First-principles data

SrCa3O12 (C2)
functional: HSE06 hybrid DFT
enthalpy of formation: -1.44 eV atom⁻¹

AgBr6Cs2Pb (No. 87)
functional: rev-vdW-DF2
remark: doubtful: it includes the strain energy of another functional's geometry
enthalpy of formation: -1.34 eV atom⁻¹

BiCsMg (No. 129)
functional: r2SCAN meta-GGA
enthalpy of formation: -0.63 eV atom⁻¹

Ge8S3Se4Te (No. 8), point defect P_Se (site 2 of 4), 1 in every 12 substituted
functional: HSE06 hybrid DFT
computed largest energy gap near the Fermi level: 0.246 eV
computed HOMO-LUMO energy gap ΔEHL: 0.000 eV

In4GaP4Sb (Imm2), (010) surface, 6.3 Å film
functional: HISS+SOC
valence band maximum below the vacuum level: 5.01 eV

AlC2Hf4Sb (No. 187), point defect Cd_Sb, 1 in every 4 substituted
functional: DFT (PBEsol)
substitutional energy: 0.19 eV

La2PdCu3As4 (P-4m2)
functional: r²SCAN+SOC
DOS near EF (about ±0.4 eV): 0.301 states/eV per atom

AlCl3 (No. 148)
functional: rVV10
remark: doubtful
average electron effective mass: 0.47 m0

Ag9Zn2Al (P4/mmm), neutral Zn-on-Ag antisite (site 2 of 4), 24-atom cell
functional: HSE06 hybrid DFT
DOS near EF (about ±0.4 eV): 0.271 states/eV per atom

Au2KTe2Tl (No. 164), neutral point defect V_Tl, relative to the pure elements, supercell of 24 atoms
functional: SevenNet-0 (machine-learned potential)
formation enthalpy: 0.52 eV

Pt2Sc4Zn (No. 166)
functional: r2SCAN meta-GGA
DOS near EF (about ±0.4 eV): 0.639 states/eV per atom

C2GeInTi4 (No. 187), (11-20) surface, 4.6 Å slab
functional: N12
remark: doubtful: it includes the strain energy of another functional's geometry
surface formation energy: 2.37 J m-2

Ag2CuS4Sb (No. 121), point defect Se_S, 1 in every 16 substituted
functional: optPBE-vdW
remark: doubtful: it includes the strain energy of another functional's geometry
substitutional energy: 0.27 eV

Ba3TiSn2O9 (P-3m1)
functional: r2SCAN meta-GGA
unit-cell parameter a: 5.783 Å
length of lattice vector c: 7.084 Å

Cu8Fe (No. 139), (001) surface, 3.5 Å slab
functional: HSE06 hybrid DFT
remark: not the ground state; doubtful: it includes the strain energy of another functional's geometry
surface formation energy: 1.40 J m-2

AlSn5Zn6Zr4 (No. 69)
functional: DFT (PBEsol)
DOS near EF (about ±0.4 eV): 0.430 states/eV per atom